optB88-vdW//rev-vdW-DF2 predicts that SiCl$_{2}$I* → SiClI* + Cl* on the Si-terminated C54-TiSi$_{2}$(111) surface (remark: the same calculation in rev-vdW-DF2 missed its lab check) has an activation barrier from the adsorbed reactant of 0.25 eV.
r²SCAN+rVV10//rev-vdW-DF2 gives SiH$_{2}$OH* → SiH$_{2}$* + OH* on Si-terminated tetragonal MoSi$_{2}$(112) (remark: the same calculation in rev-vdW-DF2 missed its lab check) an activation barrier from the adsorbed reactant of 0.15 eV.
optB88-vdW//rev-vdW-DF2 gives the reaction Rh(hfac)(CO)2* → Rh(CO)2* + hfac* on Rh(211) (hfac: hexafluoroacetylacetonate) (remark: the same calculation in rev-vdW-DF2 missed its lab check; DFT didn't follow the whole path) an activation barrier from the adsorbed reactant of 0.57 eV and an energy of the transition state relative to the gas-phase reactant of -3.36 eV.
optB88-vdW//rev-vdW-DF2 gives CH$_{3}$CH$_{2}$CH$_{3}$(a) → CH$_{3}$CH$_{2}$CH$_{2}$(a) + H(a) on NiSi(111)-Ni/Si (remark: the same calculation in rev-vdW-DF2 missed its lab check) an activation barrier from the adsorbed reactant of 1.30 eV and an energy of the transition state relative to the gas-phase reactant of 0.88 eV.
optB88-vdW//rev-vdW-DF2 predicts that the reaction cyclo[CH2CH2CH2CH2CH2]* → cyclo[CH2CH2CH2CH2CH]* + H* on Ni(111) (remark: the same calculation in rev-vdW-DF2 missed its lab check) has an activation barrier from the adsorbed reactant of 0.82 eV and an energy of the transition state relative to the gas-phase reactant of 0.19 eV.
optB88-vdW//rev-vdW-DF2 predicts that the dissociation of cyclo[CH$_{2}$CH$_{2}$CH$_{2}$CHCH$_{2}$CH$_{2}$CHCH]* into COD* and H* on the Cu(111) surface (cod: 1,5-cyclooctadiene) (remark: the same calculation in rev-vdW-DF2 missed its lab check) has an activation barrier from the adsorbed reactant of 0.71 eV.
RPBE//rev-vdW-DF2 gives the surface reaction C5H5* → cyclo[CCHCHCHCH]* + H* over Ru(10$\bar{1}$5) an activation barrier from the adsorbed reactant of 0.71 eV.
rev-vdW-DF2 predicts that *SiCl$_{3}$OCH(CH$_{2}$N(CH$_{3}$)$_{2}$)(CH$_{3}$) dissociation to *dmap + *SiCl$_{3}$ on the Ni termination of δ-Ni$_{2}$Si(100) (unit cell with b < a < c) (dmap: 1-dimethylamino-2-propoxide) (remark: this method missed its lab check; it probably has a faster way to split; DFT didn't follow the whole path) has an activation barrier from the adsorbed reactant of 0.82 eV and an energy of the transition state relative to the gas-phase reactant of -0.92 eV.
rev-vdW-DF2 gives the reaction Ir(hfac)* → Ir* + hfac* on Ir(211) (hfac: hexafluoroacetylacetonate) (remark: this method missed its lab check; the barrier may be too low, as DFT didn't follow the whole path) an activation barrier from the adsorbed reactant of 0.72 eV.
rev-vdW-DF2 predicts that the reaction SiF* → F* + Si* on Si/Ti-terminated Ti5Si3(0001) (remark: this method missed its lab check; the program warned about an electronic state) has an activation barrier from the adsorbed reactant of 0.15 eV.
RPBE//rev-vdW-DF2 predicts that the Co–F bond cleavage CoF* → Co* + F* on the Co/Si-terminated (100) face of CoSi (remark: the saddle has no imaginary mode on a rigid slab) has an activation barrier from the adsorbed reactant of 0.42 eV.
r²SCAN+rVV10//rev-vdW-DF2 gives the reaction cyclo[C(CH2CH3)(SiI)CHCHCHCH]* → cyclo[C(CH2CH3)(Si)CHCHCHCH]* + I* on Si-terminated IrSi(011) (axes b < a < c) (remark: the same calculation in rev-vdW-DF2 missed its lab check; the saddle has no imaginary mode on a rigid slab) an activation barrier from the adsorbed reactant of 0.20 eV.
rev-vdW-DF2 predicts that CH$_{2}$NH* → CH$_{2}$* + NH* on Mo(321) (remark: this method missed its lab check) has an activation barrier from the adsorbed reactant of 0.63 eV and an energy of the transition state relative to the gas-phase reactant of -2.05 eV.
optB88-vdW//rev-vdW-DF2 gives the reaction Al(N(CH3)2)(C2H5)* → Al(C2H5)* + N(CH3)2* on Al-terminated Al3Ta(110) (remark: the same calculation in rev-vdW-DF2 missed its lab check) an activation barrier from the adsorbed reactant of 0.95 eV.
r²SCAN+rVV10//rev-vdW-DF2 predicts that the reaction CCHCHCHC* → CCHCHCC* + H* on Al/Ni-terminated NiAl(110) precovered with 8.5 O per nm² (0.94 nm² cell) (remark: the same calculation in rev-vdW-DF2 missed its lab check on clean surfaces' barriers; the layer rearranges into a higher form than its reference, and a lower one may exist; the surface itself rearranges) has an activation barrier from the adsorbed reactant of 2.63 eV and a reverse activation barrier from the separately adsorbed products of 1.43 eV.
rev-vdW-DF2 gives the reaction CH3N(CH3)CH2CH(CH2)O* → CH3N(CH3)CH2CHCH2* + O* on Al-terminated θ-CuAl2(001) (remark: this method missed its lab check; the surface itself rearranges) an activation barrier from the adsorbed reactant of 0.33 eV.
r²SCAN+rVV10//rev-vdW-DF2 gives AlClI(a) → AlI(a) + Cl(a) on CoAl(110)-Al/Co (remark: the same calculation in rev-vdW-DF2 missed its lab check; a bond is so stretched that an adsorbate may be little more than its pieces; the barrier may be far too high, as the path may not begin at the reactant's lowest pose; the slab's lower magnetic state isn't used) an activation barrier from the adsorbed reactant of 1.08 eV.
rev-vdW-DF2 predicts that the reaction cyclo[C(CH3)(SiH3)CHCHCHCH]* → (MeCp)* + SiH3* on Si-terminated PtSi(011) (axes b < a < c) (remark: this method missed its lab check) has an activation barrier from the adsorbed reactant of 1.20 eV and an energy of the transition state relative to the gas-phase reactant of -0.60 eV.
optB88-vdW//rev-vdW-DF2 gives the fragmentation of adsorbed AlH(CH$_{3}$) into AlH and CH$_{3}$ adspecies on Al-terminated RuAl(100) (remark: the same calculation in rev-vdW-DF2 missed its lab check) an activation barrier from the adsorbed reactant of 0.38 eV.
r²SCAN+rVV10//rev-vdW-DF2 gives hydrogen transfer from adsorbed CH$_{2}$C(CH)CH$_{2}$ to the N-terminated ε-TaN(10$\bar{1}$1) surface to form adsorbed CH$_{2}$C(C)CH$_{2}$ (remark: the same calculation in rev-vdW-DF2 missed its lab check) an activation barrier from the adsorbed reactant of 0.91 eV.
rev-vdW-DF2 gives the reaction Al(CH3)2F* → Al(CH3)2* + F* on Al-terminated γ-TiAl(110) (remark: this method missed its lab check; the top lies below the separated reactants or products) an activation barrier from the adsorbed reactant of 0.53 eV and an energy of the transition state relative to the gas-phase reactant of -0.87 eV.
optB88-vdW//rev-vdW-DF2 gives the splitting of surface-bound MoNBr into surface-bound MoBr and one nitrogen adatom on the (001) face of beta-Mo$_{2}$N terminated by molybdenum and nitrogen (remark: the same calculation in rev-vdW-DF2 missed its lab check; the surface itself rearranges) an activation barrier from the adsorbed reactant of 0.73 eV.
RPBE//rev-vdW-DF2 predicts that the reaction Ni(CH3C(O)CHC(CH2)O)(acac)* → Ni(acac)* + CH3C(O)CHC(CH2)O* on Si-terminated NiSi2(111) (acac: acetylacetonate) (remark: the barrier may be too low, as DFT didn't follow the whole path; the barrier may be far too high, as the path may not begin at the reactant's lowest pose) has an activation barrier from the adsorbed reactant of 0.37 eV.
RPBE//rev-vdW-DF2 predicts that the reaction Ru(chd)(CO)3* → Ru(chd)(CO)2* + CO* on Ru/Si-terminated CsCl-type RuSi(110) (chd: 1,3-cyclohexadiene) (remark: DFT didn't follow the whole path; the saddle is mainly another motion than the bond's breaking; the reactant is unbound in this method, so this means little) has an activation barrier from the adsorbed reactant of 0.54 eV.